Relaxed structures from a DFT study of these cases:
- the etch step (*Ge)GeF3 + Br2(g) → *GeBr + GeBrF3(g) (Br2 breaking the last Ge-Ge back bond; once the site has reacted with 2 F2) on Ge(111), with one F on each top Ge atom
- the etch step Br2(g) → Br (on a further Ge) + Br (on a further Ge), with the surface's Ge-Ge and Ge-Ge parted, and Ge-F formed, and Ge-F parted (the first reaction of Br2 near the Ge-Ge back bond of (*Ge)GeF3; once the site has reacted with 2 F2) on Ge(111), with one F on each top Ge atom

They can include metastable forms and reference structures, such as a clean host or a free molecule. Learned potentials proposed many of the starting structures, and made any amorphous part.

A slab (F13Ge54H9), relaxed in r2SCAN+rVV10 with the first 27 atoms held:
76
Lattice="11.9997 0 0 -5.9999 10.3921 0 0 0 25" pbc="T T F"
H 0 0 6
H 4 0 6
H 8 0 6
H -2 3.464 6
H 2 3.464 6
H 6 3.464 6
H -4 6.928 6
H 0 6.928 6
H 4 6.928 6
Ge 0 0 7.541
Ge 4 0 7.541
Ge 8 0 7.541
Ge -2 3.464 7.541
Ge 2 3.464 7.541
Ge 6 3.464 7.541
Ge -4 6.928 7.541
Ge 0 6.928 7.541
Ge 4 6.928 7.541
Ge 0 2.309 8.358
Ge 4 2.309 8.358
Ge 8 2.309 8.358
Ge -2 5.773 8.358
Ge 2 5.773 8.358
Ge 6 5.773 8.358
Ge -4 9.237 8.358
Ge 0 9.237 8.358
Ge 4 9.237 8.358
Ge 0.015 2.321 10.791
Ge 4.026 2.253 10.759
Ge 8.018 2.321 10.791
Ge 5.998 5.741 10.801
Ge -1.994 5.777 10.8
Ge 2.02 5.917 10.802
Ge -4.049 9.205 10.824
Ge 0.117 9.155 10.787
Ge 3.83 9.18 10.811
Ge 6.039 1.096 11.532
Ge 10.018 1.123 11.548
Ge 3.965 4.565 11.477
Ge 0.059 4.655 11.547
Ge 2.015 1.147 11.593
Ge 8.017 4.622 11.647
Ge -1.973 8.11 11.551
Ge 5.869 8.062 11.587
Ge 1.966 8.085 12.073
Ge 4.087 4.549 13.889
Ge 6.093 1.216 13.959
Ge 10.095 1.193 13.981
Ge 2.143 1.29 14.042
Ge 0.09 4.668 13.987
F 4.033 6.343 14.043
Ge -1.854 8.185 13.992
Ge 6.192 8.249 14.028
Ge 8.089 4.673 14.121
Ge -3.846 7.025 14.745
Ge 4.121 0.085 14.781
Ge 0.145 0.162 14.754
Ge -1.89 3.5 14.815
Ge 6.08 3.5 14.82
Ge 2.081 3.589 14.82
Ge 8.087 0.309 15.036
Ge -0.102 6.861 15.025
Ge 1.614 8.423 15.873
Ge 5.173 7.431 16.179
F 3.221 7.536 16.217
F 5.161 5.723 16.413
F 0.04 0.031 16.49
F 8.122 1.184 16.546
F 5.94 3.217 16.52
F -1.784 3.421 16.539
F -0.936 6.421 16.505
F 7.707 7.136 16.464
F -1.822 10.39 16.515
F 2.059 3.62 16.553
F 1.2 8.648 17.522
F 5.268 8.04 17.759

A slab (F13Ge54H9), relaxed in r2SCAN+rVV10 with the first 27 atoms held:
76
Lattice="11.9997 0 0 -5.9999 10.3921 0 0 0 25" pbc="T T F"
H 0 0 6
H 4 0 6
H 8 0 6
H -2 3.464 6
H 2 3.464 6
H 6 3.464 6
H -4 6.928 6
H 0 6.928 6
H 4 6.928 6
Ge 0 0 7.541
Ge 4 0 7.541
Ge 8 0 7.541
Ge -2 3.464 7.541
Ge 2 3.464 7.541
Ge 6 3.464 7.541
Ge -4 6.928 7.541
Ge 0 6.928 7.541
Ge 4 6.928 7.541
Ge 0 2.309 8.358
Ge 4 2.309 8.358
Ge 8 2.309 8.358
Ge -2 5.773 8.358
Ge 2 5.773 8.358
Ge 6 5.773 8.358
Ge -4 9.237 8.358
Ge 0 9.237 8.358
Ge 4 9.237 8.358
Ge -0.016 2.324 10.791
Ge 3.98 2.254 10.758
Ge 7.992 2.322 10.792
Ge 2.002 5.743 10.801
Ge -2.007 5.782 10.799
Ge 5.978 5.916 10.803
Ge -4.112 9.162 10.787
Ge 0.055 9.208 10.824
Ge 4.175 9.174 10.81
Ge 1.968 1.101 11.531
Ge 9.99 1.12 11.547
Ge 4.037 4.565 11.477
Ge 7.945 4.657 11.548
Ge 5.993 1.15 11.592
Ge -0.016 4.625 11.646
Ge -2.02 8.115 11.55
Ge 2.136 8.062 11.588
Ge 6.045 8.083 12.073
Ge 3.924 4.544 13.888
Ge 1.912 1.207 13.958
Ge 9.908 1.196 13.98
Ge 5.864 1.289 14.042
Ge 7.924 4.665 13.989
F 3.965 6.339 14.039
Ge -2.13 8.182 13.991
Ge 1.823 8.248 14.032
Ge -0.073 4.672 14.12
Ge 3.889 0.081 14.78
Ge 7.862 0.162 14.754
Ge 1.932 3.491 14.821
Ge 9.908 3.501 14.814
Ge 5.932 3.588 14.818
Ge -0.138 7.023 14.75
Ge -0.085 0.305 15.034
Ge -3.878 6.855 15.027
Ge 6.403 8.418 15.864
Ge 2.852 7.43 16.175
F 4.8 7.518 16.206
F 2.849 5.723 16.414
F 7.972 0.038 16.489
F -0.103 1.177 16.546
F 2.073 3.219 16.522
F 9.806 3.419 16.538
F -3.039 6.423 16.506
F 0.303 7.135 16.468
F -2.166 10.388 16.515
F 5.956 3.62 16.552
F 6.811 8.639 17.514
F 2.76 8.047 17.752

A slab (F13Ge54H9), relaxed in r2SCAN+rVV10 with the first 27 atoms held:
76
Lattice="11.9997 0 0 -5.9999 10.3921 0 0 0 25" pbc="T T F"
H 0 0 6
H 4 0 6
H 8 0 6
H -2 3.464 6
H 2 3.464 6
H 6 3.464 6
H -4 6.928 6
H 0 6.928 6
H 4 6.928 6
Ge 0 0 7.541
Ge 4 0 7.541
Ge 8 0 7.541
Ge -2 3.464 7.541
Ge 2 3.464 7.541
Ge 6 3.464 7.541
Ge -4 6.928 7.541
Ge 0 6.928 7.541
Ge 4 6.928 7.541
Ge 0 2.309 8.358
Ge 4 2.309 8.358
Ge 8 2.309 8.358
Ge -2 5.773 8.358
Ge 2 5.773 8.358
Ge 6 5.773 8.358
Ge -4 9.237 8.358
Ge 0 9.237 8.358
Ge 4 9.237 8.358
Ge -0.019 2.315 10.791
Ge 4.015 2.28 10.762
Ge 8.008 2.297 10.8
Ge -2.023 5.777 10.797
Ge 1.996 5.76 10.809
Ge 6.002 5.778 10.795
Ge 0.043 9.184 10.832
Ge 4.006 9.218 10.817
Ge -3.958 9.267 10.757
Ge 6.072 8.113 11.542
Ge 6.009 1.122 11.59
Ge 10.004 1.14 11.642
Ge 2 1.182 11.578
Ge -0.02 4.624 11.611
Ge 4.003 4.572 11.56
Ge 7.982 4.608 11.624
Ge -2.011 8.085 11.624
Ge 2.046 8.028 11.754
F 4.219 8.56 13.827
Ge 5.968 1.101 14.025
Ge 2.043 1.379 14.004
Ge 4.042 4.475 13.994
Ge 6.027 8.4 13.961
Ge 9.972 1.189 14.1
Ge 7.919 4.622 14.077
Ge -0.112 4.717 14.053
Ge -2.285 8.127 14.064
F 4.501 6.189 14.246
Ge 1.82 8.087 14.28
Ge 3.917 0.052 14.785
Ge 0.096 0.261 14.847
Ge 6.001 3.358 14.834
Ge 9.937 3.502 14.828
Ge 1.924 3.66 14.842
Ge -0.284 7.008 14.844
Ge 7.959 0.045 14.854
Ge 7.724 6.908 14.88
Ge 3.15 7.309 16.201
F 4.771 7.933 16.31
F 3.944 0.054 16.518
F 1.83 3.372 16.544
F 3.344 5.621 16.533
F 0.192 0.238 16.573
F 7.937 0.215 16.58
F 5.996 3.359 16.565
F 9.966 3.518 16.56
F -0.283 6.853 16.575
F 7.844 6.903 16.603
F 2.423 7.898 17.625

A slab (F13Ge54H9), relaxed in r2SCAN+rVV10 with the first 27 atoms held:
76
Lattice="11.9997 0 0 -5.9999 10.3921 0 0 0 25" pbc="T T F"
H 0 0 6
H 4 0 6
H 8 0 6
H -2 3.464 6
H 2 3.464 6
H 6 3.464 6
H -4 6.928 6
H 0 6.928 6
H 4 6.928 6
Ge 0 0 7.541
Ge 4 0 7.541
Ge 8 0 7.541
Ge -2 3.464 7.541
Ge 2 3.464 7.541
Ge 6 3.464 7.541
Ge -4 6.928 7.541
Ge 0 6.928 7.541
Ge 4 6.928 7.541
Ge 0 2.309 8.358
Ge 4 2.309 8.358
Ge 8 2.309 8.358
Ge -2 5.773 8.358
Ge 2 5.773 8.358
Ge 6 5.773 8.358
Ge -4 9.237 8.358
Ge 0 9.237 8.358
Ge 4 9.237 8.358
Ge -3.907 9.269 10.738
Ge -0.024 2.298 10.792
Ge 3.984 2.348 10.788
Ge 7.988 2.309 10.798
Ge -2.006 5.76 10.796
Ge 1.985 5.779 10.818
Ge 5.995 5.8 10.8
Ge 0.058 9.219 10.824
Ge 4.026 9.245 10.805
Ge 6.105 8.149 11.488
Ge 1.993 1.156 11.568
Ge 5.968 1.163 11.573
Ge -0.012 4.6 11.625
Ge 7.979 4.619 11.62
Ge -1.96 8.068 11.606
Ge 9.98 1.151 11.657
Ge 3.987 4.653 11.659
Ge 2.073 8.065 11.729
F 4.686 6.884 13.679
Ge 6.093 8.018 13.896
Ge 1.785 0.859 13.968
Ge 5.817 1.228 13.994
Ge -2.001 8.029 14.047
Ge 9.856 1.129 14.124
Ge 3.804 4.304 14.109
Ge -0.025 4.55 14.074
Ge 7.952 4.586 14.074
Ge 1.917 8.154 14.227
Ge 7.76 0.102 14.831
Ge 1.805 3.11 14.788
Ge 9.952 3.443 14.834
Ge -0.036 6.857 14.847
Ge 8.013 6.877 14.824
Ge -2.109 10.345 14.766
Ge 5.941 3.491 14.881
Ge 5.758 10.213 14.889
F 3.11 5.601 15.201
Ge 3.467 7.585 16.039
F 5.088 6.961 16.172
F 3.96 9.245 16.421
F 0.283 0.012 16.526
F 3.924 0.012 16.496
F 1.844 3.129 16.518
F -3.972 6.946 16.55
F 7.586 0.235 16.552
F 6.016 3.389 16.604
F 9.961 3.483 16.566
F -0.167 6.838 16.573
F 2.678 7.064 17.448

A slab (F13Ge54H9), relaxed in r2SCAN+rVV10 with the first 27 atoms held:
76
Lattice="11.9997 0 0 -5.9999 10.3921 0 0 0 27.5" pbc="T T F"
H 0 0 6
H 4 0 6
H 8 0 6
H -2 3.464 6
H 2 3.464 6
H 6 3.464 6
H -4 6.928 6
H 0 6.928 6
H 4 6.928 6
Ge 0 0 7.541
Ge 4 0 7.541
Ge 8 0 7.541
Ge -2 3.464 7.541
Ge 2 3.464 7.541
Ge 6 3.464 7.541
Ge -4 6.928 7.541
Ge 0 6.928 7.541
Ge 4 6.928 7.541
Ge 0 2.309 8.358
Ge 4 2.309 8.358
Ge 8 2.309 8.358
Ge -2 5.773 8.358
Ge 2 5.773 8.358
Ge 6 5.773 8.358
Ge -4 9.237 8.358
Ge 0 9.237 8.358
Ge 4 9.237 8.358
Ge -0.019 2.315 10.791
Ge 4.016 2.28 10.761
Ge 8.009 2.297 10.799
Ge -2.023 5.778 10.796
Ge 1.997 5.76 10.808
Ge 6.003 5.778 10.795
Ge 0.043 9.184 10.831
Ge 4.007 9.219 10.816
Ge -3.958 9.267 10.757
Ge 6.072 8.114 11.542
Ge 6.009 1.122 11.588
Ge 10.005 1.14 11.641
Ge 2 1.183 11.577
Ge -0.02 4.624 11.609
Ge 4.004 4.572 11.559
Ge 7.983 4.608 11.622
Ge -2.01 8.086 11.623
Ge 2.048 8.028 11.753
F 4.218 8.565 13.825
Ge 5.969 1.103 14.023
Ge 2.044 1.381 14.002
Ge 4.042 4.477 13.993
Ge -0.111 4.718 14.049
Ge 6.027 8.401 13.961
Ge 9.973 1.19 14.098
Ge 7.919 4.623 14.075
Ge -2.284 8.128 14.063
F 4.501 6.192 14.239
Ge 1.821 8.089 14.277
Ge 3.918 0.053 14.782
Ge 0.098 0.262 14.847
Ge 6.001 3.36 14.832
Ge 9.938 3.503 14.824
Ge 1.923 3.662 14.84
Ge -0.282 7.008 14.841
Ge 7.959 0.047 14.851
Ge 7.725 6.909 14.878
Ge 3.152 7.31 16.2
F 4.773 7.937 16.306
F 3.947 0.056 16.515
F 1.829 3.376 16.542
F 3.351 5.623 16.529
F 0.194 0.241 16.573
F 7.938 0.21 16.579
F 5.999 3.358 16.563
F -2.031 3.52 16.557
F -0.277 6.852 16.573
F 7.845 6.903 16.601
F 2.428 7.895 17.627

A slab (Br2F13Ge54H9), relaxed in r2SCAN+rVV10 with the first 27 atoms held:
78
Lattice="11.9997 0 0 -5.9999 10.3921 0 0 0 27.5" pbc="T T F"
H 0 0 6
H 4 0 6
H 8 0 6
H -2 3.464 6
H 2 3.464 6
H 6 3.464 6
H -4 6.928 6
H 0 6.928 6
H 4 6.928 6
Ge 0 0 7.541
Ge 4 0 7.541
Ge 8 0 7.541
Ge -2 3.464 7.541
Ge 2 3.464 7.541
Ge 6 3.464 7.541
Ge -4 6.928 7.541
Ge 0 6.928 7.541
Ge 4 6.928 7.541
Ge 0 2.309 8.358
Ge 4 2.309 8.358
Ge 8 2.309 8.358
Ge -2 5.773 8.358
Ge 2 5.773 8.358
Ge 6 5.773 8.358
Ge -4 9.237 8.358
Ge 0 9.237 8.358
Ge 4 9.237 8.358
Ge -0.017 2.326 10.777
Ge 4.03 2.273 10.768
Ge 7.994 2.291 10.806
Ge -2.026 5.774 10.794
Ge 1.999 5.758 10.807
Ge 6.002 5.778 10.796
Ge 0.046 9.189 10.84
Ge 4.008 9.216 10.814
Ge -3.961 9.267 10.754
Ge 1.997 1.189 11.55
Ge 6.072 8.113 11.547
Ge 10.011 1.147 11.604
Ge -0.021 4.629 11.608
Ge 4.006 4.568 11.56
Ge 7.979 4.605 11.625
Ge -2.01 8.084 11.61
Ge 6.008 1.114 11.661
Ge 2.049 8.024 11.755
F 4.222 8.56 13.838
Ge 9.986 1.205 14.04
Ge 2.027 1.398 13.962
Ge 4.042 4.479 13.995
Ge -0.115 4.73 14.049
Ge -2.291 8.121 14.044
Ge 6.03 8.404 13.967
Ge 5.967 1.091 14.136
Ge 7.914 4.621 14.079
F 4.506 6.191 14.24
Ge 1.825 8.087 14.279
Ge 3.86 0.045 14.766
Ge 8.018 0.041 14.842
Ge 0.093 0.275 14.828
Ge 9.937 3.502 14.814
Ge 1.919 3.668 14.83
Ge -0.287 7.021 14.839
Ge 5.995 3.374 14.868
Ge 7.726 6.908 14.881
Ge 3.138 7.31 16.216
F 4.756 7.937 16.334
F 1.823 3.363 16.528
F 9.966 3.483 16.546
F 3.343 5.617 16.52
F -2.379 10.39 16.494
F 8.299 0.16 16.55
F 0.176 0.282 16.553
F 5.994 3.444 16.598
F -0.302 6.857 16.57
F 7.868 6.912 16.602
F 2.394 7.854 17.649
Br 5.655 0.018 18.296
Br 7.472 0.187 19.68

A slab (Br2F13Ge54H9), relaxed in r2SCAN+rVV10 with the first 27 atoms held:
78
Lattice="11.9997 0 0 -5.9999 10.3921 0 0 0 27.5" pbc="T T F"
H 0 0 6
H 4 0 6
H 8 0 6
H -2 3.464 6
H 2 3.464 6
H 6 3.464 6
H -4 6.928 6
H 0 6.928 6
H 4 6.928 6
Ge 0 0 7.541
Ge 4 0 7.541
Ge 8 0 7.541
Ge -2 3.464 7.541
Ge 2 3.464 7.541
Ge 6 3.464 7.541
Ge -4 6.928 7.541
Ge 0 6.928 7.541
Ge 4 6.928 7.541
Ge 0 2.309 8.358
Ge 4 2.309 8.358
Ge 8 2.309 8.358
Ge -2 5.773 8.358
Ge 2 5.773 8.358
Ge 6 5.773 8.358
Ge -4 9.237 8.358
Ge 0 9.237 8.358
Ge 4 9.237 8.358
Ge -0.028 2.31 10.78
Ge 4.016 2.279 10.759
Ge 8.007 2.299 10.8
Ge -2.025 5.786 10.801
Ge 1.997 5.76 10.807
Ge 6.002 5.777 10.795
Ge 0.04 9.182 10.838
Ge 4.006 9.216 10.817
Ge -3.952 9.259 10.762
Ge 6.072 8.112 11.543
Ge 6.009 1.122 11.591
Ge 10 1.137 11.639
Ge 1.993 1.182 11.553
Ge -0.022 4.618 11.585
Ge 4.003 4.57 11.559
Ge 7.983 4.61 11.626
Ge -2.006 8.089 11.667
Ge 2.045 8.028 11.759
F 4.22 8.567 13.823
Ge 5.975 1.108 14.029
Ge 2.031 1.391 13.967
Ge 4.041 4.472 13.994
Ge -0.114 4.707 14.013
Ge 6.029 8.401 13.961
Ge 9.969 1.188 14.095
Ge 7.921 4.631 14.081
Ge -2.265 8.131 14.135
F 4.496 6.19 14.236
Ge 1.827 8.086 14.289
Ge 3.903 0.092 14.771
Ge 0.098 0.266 14.835
Ge 6.004 3.366 14.839
Ge 9.939 3.503 14.816
Ge 1.916 3.663 14.826
Ge 7.96 0.045 14.864
Ge 7.723 6.914 14.897
Ge -0.256 6.971 14.857
Ge 3.175 7.306 16.195
F 4.804 7.918 16.287
F 3.837 0.295 16.503
F 1.813 3.374 16.525
F -2.02 3.516 16.547
F 3.36 5.621 16.538
F 0.204 0.247 16.56
F 7.95 0.241 16.587
F 5.997 3.368 16.57
F -0.135 6.62 16.557
F 7.808 6.892 16.622
F 2.478 7.929 17.62
Br -0.889 9.167 18.401
Br 0.086 7.721 19.885

A slab (BrF10Ge53H9), relaxed in r2SCAN+rVV10 with the first 27 atoms held:
73
Lattice="11.9997 0 0 -5.9999 10.3921 0 0 0 27.5" pbc="T T F"
H 0 0 6
H 4 0 6
H 8 0 6
H -2 3.464 6
H 2 3.464 6
H 6 3.464 6
H -4 6.928 6
H 0 6.928 6
H 4 6.928 6
Ge 0 0 7.541
Ge 4 0 7.541
Ge 8 0 7.541
Ge -2 3.464 7.541
Ge 2 3.464 7.541
Ge 6 3.464 7.541
Ge -4 6.928 7.541
Ge 0 6.928 7.541
Ge 4 6.928 7.541
Ge 0 2.309 8.358
Ge 4 2.309 8.358
Ge 8 2.309 8.358
Ge -2 5.773 8.358
Ge 2 5.773 8.358
Ge 6 5.773 8.358
Ge -4 9.237 8.358
Ge 0 9.237 8.358
Ge 4 9.237 8.358
Ge -0.015 2.321 10.795
Ge 4.022 2.258 10.759
Ge 8.008 2.303 10.8
Ge -2.026 5.781 10.796
Ge 1.993 5.759 10.803
Ge 6.002 5.777 10.79
Ge 0.048 9.177 10.831
Ge 3.981 9.221 10.822
Ge -3.986 9.282 10.761
Ge 4.004 4.558 11.51
Ge 6.04 8.113 11.538
Ge 6.024 1.111 11.598
Ge 10.003 1.146 11.638
Ge 2.002 1.196 11.608
Ge -0.022 4.631 11.616
Ge 7.984 4.613 11.632
Ge -2.028 8.099 11.589
Ge 2.042 8.012 11.788
Ge 4.132 4.498 13.924
Ge 6.039 8.408 13.944
Ge 6.037 1.039 14.036
Ge 2.1 1.467 14.041
Ge -2.318 8.16 14.01
Ge 10.016 1.208 14.093
Ge 7.938 4.627 14.09
Ge -0.088 4.755 14.06
F 4.851 6.128 14.072
F 4.253 8.506 14.145
Ge 1.794 8.068 14.346
Ge 3.941 0.063 14.774
Ge 0.153 0.287 14.802
Ge 6.035 3.308 14.806
Ge -2.03 3.518 14.827
Ge 2.003 3.795 14.84
Ge -0.356 7.045 14.826
Ge 8.054 0.014 14.902
Ge 7.734 6.928 14.863
Br 2.73 6.828 16.124
F 3.968 0.022 16.508
F 0.165 0.167 16.534
F 5.959 3.355 16.54
F -0.571 6.916 16.546
F 7.988 0.212 16.623
F -2.006 3.503 16.562
F 2.032 3.591 16.56
F 7.839 6.954 16.59

A slab (Br2F13Ge54H9), relaxed in r2SCAN+rVV10 with the first 27 atoms held:
78
Lattice="11.9997 0 0 -5.9999 10.3921 0 0 0 27.5" pbc="T T F"
H 0 0 6
H 4 0 6
H 8 0 6
H -2 3.464 6
H 2 3.464 6
H 6 3.464 6
H -4 6.928 6
H 0 6.928 6
H 4 6.928 6
Ge 0 0 7.541
Ge 4 0 7.541
Ge 8 0 7.541
Ge -2 3.464 7.541
Ge 2 3.464 7.541
Ge 6 3.464 7.541
Ge -4 6.928 7.541
Ge 0 6.928 7.541
Ge 4 6.928 7.541
Ge 0 2.309 8.358
Ge 4 2.309 8.358
Ge 8 2.309 8.358
Ge -2 5.773 8.358
Ge 2 5.773 8.358
Ge 6 5.773 8.358
Ge -4 9.237 8.358
Ge 0 9.237 8.358
Ge 4 9.237 8.358
Ge -0.014 2.312 10.789
Ge 4.015 2.281 10.759
Ge 8.008 2.32 10.81
Ge -2.044 5.763 10.807
Ge 1.995 5.764 10.802
Ge 6.021 5.769 10.806
Ge 0.048 9.181 10.819
Ge 4.003 9.217 10.81
Ge -3.957 9.269 10.754
Ge 4.004 4.58 11.543
Ge 6.069 8.112 11.524
Ge 6.014 1.119 11.561
Ge 10.002 1.139 11.622
Ge 2.003 1.181 11.584
Ge -0.021 4.625 11.59
Ge -2.003 8.081 11.595
Ge 7.976 4.609 11.743
Ge 2.046 8.029 11.754
F 4.219 8.55 13.825
Ge 6.031 8.404 13.931
Ge 5.975 1.091 13.982
Ge 2.054 1.375 14.012
Ge 4.04 4.475 13.969
Ge -0.097 4.72 14.024
Ge -2.275 8.127 14.02
Ge 9.978 1.172 14.07
Ge 7.915 4.619 14.275
F 4.519 6.179 14.254
Ge 1.819 8.085 14.283
Ge 3.935 0.041 14.77
Ge 7.959 0.049 14.838
Ge 0.1 0.256 14.837
Ge 9.99 3.47 14.828
Ge 1.928 3.661 14.834
Ge -0.291 7.003 14.829
Ge 5.945 3.315 14.863
Ge 7.737 6.975 14.91
Ge 3.163 7.302 16.19
F 4.782 7.926 16.312
F 3.989 0.016 16.501
F 1.814 3.391 16.537
F 3.346 5.618 16.541
F 0.165 0.225 16.563
F 7.931 0.263 16.561
F 5.644 3.106 16.556
F -1.744 3.353 16.553
F -0.324 6.826 16.56
F -4.094 7.326 16.594
F 2.434 7.901 17.613
Br 8.185 4.445 17.921
Br 6.302 5.453 18.754

A slab (Br2F13Ge54H9), relaxed in r2SCAN+rVV10 with the first 27 atoms held:
78
Lattice="11.9997 0 0 -5.9999 10.3921 0 0 0 27.5" pbc="T T F"
H 0 0 6
H 4 0 6
H 8 0 6
H -2 3.464 6
H 2 3.464 6
H 6 3.464 6
H -4 6.928 6
H 0 6.928 6
H 4 6.928 6
Ge 0 0 7.541
Ge 4 0 7.541
Ge 8 0 7.541
Ge -2 3.464 7.541
Ge 2 3.464 7.541
Ge 6 3.464 7.541
Ge -4 6.928 7.541
Ge 0 6.928 7.541
Ge 4 6.928 7.541
Ge 0 2.309 8.358
Ge 4 2.309 8.358
Ge 8 2.309 8.358
Ge -2 5.773 8.358
Ge 2 5.773 8.358
Ge 6 5.773 8.358
Ge -4 9.237 8.358
Ge 0 9.237 8.358
Ge 4 9.237 8.358
Ge -0.02 2.316 10.792
Ge 4.013 2.281 10.76
Ge 8.009 2.303 10.801
Ge -2.027 5.772 10.8
Ge 1.999 5.756 10.81
Ge 6.003 5.776 10.799
Ge 0.047 9.178 10.821
Ge 4.008 9.22 10.816
Ge -3.96 9.268 10.756
Ge 6.071 8.112 11.544
Ge 6.009 1.116 11.562
Ge 10.003 1.142 11.642
Ge 1.999 1.183 11.579
Ge -0.02 4.625 11.613
Ge 4.007 4.571 11.571
Ge -2.008 8.086 11.607
Ge 7.978 4.611 11.651
Ge 2.049 8.027 11.747
F 4.208 8.571 13.802
Ge 5.96 1.104 13.983
Ge 2.04 1.381 14.005
Ge 4.042 4.482 14.01
Ge -2.281 8.135 14.04
Ge 6.016 8.404 13.963
Ge 9.967 1.195 14.101
Ge 7.913 4.626 14.121
Ge -0.11 4.721 14.055
F 4.506 6.198 14.241
Ge 1.811 8.103 14.267
Ge 3.92 0.056 14.771
Ge 7.944 0.059 14.837
Ge 0.091 0.264 14.849
Ge 5.992 3.337 14.836
Ge 9.942 3.505 14.839
Ge 1.923 3.661 14.849
Ge -0.286 7.015 14.834
Ge 7.735 6.935 14.879
Ge 3.136 7.341 16.196
F 4.756 7.981 16.271
F 3.963 0.046 16.504
F 1.831 3.369 16.55
F 3.294 5.643 16.494
F 0.193 0.241 16.575
F 7.911 0.212 16.565
F 5.971 3.14 16.555
F -2.009 3.513 16.572
F -0.28 6.873 16.567
F -4.052 7.045 16.6
F 2.447 7.914 17.645
Br 6.114 5.77 18.401
Br 4.58 4.386 19.392

A slab (Br2F13Ge54H9), relaxed in r2SCAN+rVV10 with the first 27 atoms held:
78
Lattice="11.9997 0 0 -5.9999 10.3921 0 0 0 27.5" pbc="T T F"
H 0 0 6
H 4 0 6
H 8 0 6
H -2 3.464 6
H 2 3.464 6
H 6 3.464 6
H -4 6.928 6
H 0 6.928 6
H 4 6.928 6
Ge 0 0 7.541
Ge 4 0 7.541
Ge 8 0 7.541
Ge -2 3.464 7.541
Ge 2 3.464 7.541
Ge 6 3.464 7.541
Ge -4 6.928 7.541
Ge 0 6.928 7.541
Ge 4 6.928 7.541
Ge 0 2.309 8.358
Ge 4 2.309 8.358
Ge 8 2.309 8.358
Ge -2 5.773 8.358
Ge 2 5.773 8.358
Ge 6 5.773 8.358
Ge -4 9.237 8.358
Ge 0 9.237 8.358
Ge 4 9.237 8.358
Ge -0.014 2.312 10.789
Ge 4.014 2.283 10.759
Ge 8.008 2.322 10.81
Ge -2.045 5.762 10.807
Ge 1.995 5.763 10.802
Ge 6.02 5.768 10.807
Ge 0.048 9.18 10.817
Ge 4.004 9.218 10.81
Ge -3.957 9.27 10.754
Ge 4.004 4.581 11.548
Ge 6.069 8.112 11.524
Ge 6.014 1.118 11.557
Ge 10.001 1.141 11.622
Ge 2.004 1.182 11.584
Ge -0.022 4.625 11.59
Ge -2.003 8.081 11.592
Ge 7.976 4.609 11.747
Ge 2.046 8.029 11.752
F 4.22 8.549 13.825
Ge 6.032 8.406 13.931
Ge 5.976 1.089 13.976
Ge 2.056 1.376 14.012
Ge 4.042 4.477 13.975
Ge -0.097 4.72 14.023
Ge -2.274 8.127 14.015
Ge 9.979 1.174 14.071
Ge 7.914 4.62 14.283
F 4.522 6.18 14.261
Ge 1.817 8.086 14.281
Ge 3.937 0.04 14.768
Ge 7.96 0.05 14.837
Ge 0.102 0.257 14.836
Ge 9.991 3.472 14.833
Ge 1.928 3.662 14.834
Ge -0.29 7.003 14.827
Ge 5.944 3.31 14.862
Ge 7.739 6.98 14.912
Ge 3.159 7.307 16.191
F 4.776 7.936 16.315
F 3.99 0.015 16.499
F 5.629 3.061 16.548
F 1.807 3.397 16.537
F 3.345 5.624 16.547
F 0.166 0.226 16.563
F 7.934 0.26 16.56
F -1.747 3.359 16.56
F -0.323 6.823 16.557
F -4.07 7.354 16.589
F 2.427 7.905 17.613
Br 8.143 4.461 17.882
Br 6.215 5.475 18.595

A slab (Br2F13Ge54H9), relaxed in r2SCAN+rVV10 with the first 27 atoms held:
78
Lattice="11.9997 0 0 -5.9999 10.3921 0 0 0 27.5" pbc="T T F"
H 0 0 6
H 4 0 6
H 8 0 6
H -2 3.464 6
H 2 3.464 6
H 6 3.464 6
H -4 6.928 6
H 0 6.928 6
H 4 6.928 6
Ge 0 0 7.541
Ge 4 0 7.541
Ge 8 0 7.541
Ge -2 3.464 7.541
Ge 2 3.464 7.541
Ge 6 3.464 7.541
Ge -4 6.928 7.541
Ge 0 6.928 7.541
Ge 4 6.928 7.541
Ge 0 2.309 8.358
Ge 4 2.309 8.358
Ge 8 2.309 8.358
Ge -2 5.773 8.358
Ge 2 5.773 8.358
Ge 6 5.773 8.358
Ge -4 9.237 8.358
Ge 0 9.237 8.358
Ge 4 9.237 8.358
Ge -0.027 2.326 10.767
Ge 4.044 2.257 10.77
Ge 7.975 2.286 10.813
Ge -2.023 5.782 10.791
Ge 1.999 5.758 10.802
Ge 6.001 5.783 10.792
Ge 4.006 9.214 10.816
Ge -3.96 9.261 10.757
Ge 0.049 9.201 10.856
Ge 1.989 1.191 11.516
Ge 4.006 4.558 11.528
Ge 10.001 1.148 11.591
Ge -0.021 4.627 11.593
Ge 7.982 4.608 11.603
Ge -2.003 8.088 11.625
Ge 6.069 8.115 11.557
Ge 6.007 1.113 11.747
Ge 2.05 8.019 11.762
Ge 2.027 1.406 13.912
F 4.228 8.595 13.857
Ge 9.988 1.214 14.023
Ge 4.041 4.49 13.951
Ge 7.927 4.643 14.047
Ge -0.109 4.72 14.03
Ge 6.039 8.421 13.98
F 4.483 6.217 14.146
Ge -2.268 8.133 14.068
Ge 5.962 1.105 14.282
Ge 1.842 8.087 14.297
Ge 3.811 0.057 14.809
Ge 0.099 0.304 14.82
Ge 9.934 3.509 14.793
Ge 1.932 3.664 14.798
Ge -0.266 7 14.838
Ge 8.054 0.033 14.885
Ge 6.001 3.44 14.869
Ge 7.742 6.919 14.881
Ge 3.21 7.273 16.204
F 4.834 7.896 16.296
F 3.448 5.57 16.441
F 3.255 0.041 16.458
F 0.137 0.344 16.545
F 1.864 3.363 16.5
F 9.938 3.492 16.528
F 8.52 0.037 16.566
F 6.004 3.749 16.586
F -0.263 6.709 16.572
F 7.887 6.884 16.603
F 2.553 7.705 17.718
Br -0.193 9.27 17.665
Br 5.835 1.169 17.827
